Calculated properties

With MACE-MPA-0 (machine-learned potential), we obtain for HfZrN2 (C2/m) (+1.6% biaxial strain in the (010) plane) a ΔE vs. the undeformed cell of 8.246 meV atom⁻¹ and a mean in-plane stress σ∥ (positive = tensile) of 6.761 GPa. With SevenNet-l3i5 (machine-learned potential), we obtain for tantalum molybdenum nitride (Ta₂MoN₃) (P-6m2) a formation energy from the elements of -0.85 eV/atom. Calculations on lanthanum lutetium oxide (LaLu₃O₆) (P3m1) with DFT-PBE yield a calculated minimum direct energy gap of 4.156 eV. Calculations on ordered GaSe₀.₅S₀.₅ (P6₃mc) with PBEsol+D3 yield a cell volume per atom of 22.4 Å³ per atom. With PET-OMat-S (machine-learned potential), we obtain for platinum cobalt silicide (Pt₂Co₃Si₁₀) (R-3m) a cell volume per atom of 14.2 Å³ per atom. Calculations on metacinnabar (mercury(II) sulfide) with MACE-MPA-0 (machine-learned potential) yield a bulk modulus B0 of 48 GPa. Experimentally, HgS (α (cinnabar), P3121) has a bulk modulus of 19.4 GPa (298 K). Calculations on niobium zirconium aluminum nitride (NbZr₂Al₃N₆) (P3m1) with MACE-MPA-0 (machine-learned potential) yield a bulk modulus B0 of 227 GPa. Calculations on alpha-caesium tin iodide (Pm-3m) (+2.4% uniaxial strain along [111], other dimensions held) with DFT-PBEsol (remark: doubtful: the gap is so narrow that the bands may be inverted) yield an electron band mass of 0.06 m0.